{"formula": "BeZrN2", "sg": "Cmcm, no. 63", "xc": "r²SCAN", "E_f [eV atom⁻¹]": -1.51}
{"formula": "Y4RhSi", "sg": "P4/mcc, no. 124", "xc": "r²SCAN", "ρ_calc [g cm⁻³]": 5.32, "signed distance to the hull of all other phases (positive above) [meV per atom]": 91, "atomization energy per atom [eV atom⁻¹]": 5.03, "electronic density of states at the Fermi level N(E_F) [per eV per atom]": 0.62}
{"formula": "aluminum metaborate", "sg": "P-31m, no. 162", "xc": "r2SCAN+rVV10", "B_0 [GPa]": 119}
{"formula": "K3Cr4F12", "sg": "R-3, no. 148", "xc": "r2SCAN+U+rVV10", "ρ_calc [g cm⁻³]": 3.41}